Task: estimate the PBEsol ΔSCF on r2SCAN+rVV10 geometries result for a Si atom (in C4H13NSi2; bonded to N and C, and to 3 Rh of the surface) of reacted SiMe3(NHSiMe3) (split into C4H13NSi2 (on Rh) and 2 × CH3 (on Rh)) on clean Rh(111) surface (θ = 1.01 nm⁻²) (remark: not checked against measurements; other products may be lower).
Answer: core-level Si 2p3/2 binding-energy shift (relative to Si bonded to N and 3 C in gaseous SiMe3(NHSiMe3), after adding the adsorbate-free surface's work function) -0.51 eV

Q: What does rev-vdW-DF2 give for Si₂H₆ on Ir(111) in the presence of preadsorbed acac (3.1 ligands/nm²) (1.61 nm² cell, acac: acetylacetonate) (remark: it may split as it lands; the layer has a lower arrangement that the search missed; the search may have missed a lower arrangement of the layer)?
A: The longest silicon-hydrogen bond length in the adsorbate is 1.50 Å and the silicon–silicon bond length in the adsorbate is 2.35 Å.

Q: What does PBEsol ΔSCF on r2SCAN+rVV10 geometries give for a Cl atom (bonded to Sn of the surface) of the adsorbed product of the step HfCl4 → HfCl3* + Cl* on bare (110) surface of rutile SnO₂ (θ = 0.78 nm⁻²) (remark: not checked against measurements; the product may have lower forms)?
A: The Cl 2p3/2 core-level shift (CLS) from the line of Cl bound to Hf in gas-phase HfCl₄ is -2.05 eV.

Task: estimate the optB88-vdW//r2SCAN+rVV10 result for the reaction Mo(CO)6 → Mo(CO)5* + CO at a full inhibitor layer of hexanethiol (bound by HexSH + OH* → C6H13S* + H2O; 4.5 per nm²) on amorphous Al2O3 with 7.2 OH per nm² (1.11 nm² cell) (remark: not checked against measurements; from a constrained structure, not a true saddle; one patch of a glass that a learned potential made; the slab has a lower form).
Answer: transition-state energy relative to the separated reactants 4.47 eV and Ea from the adsorbed state 5.10 eV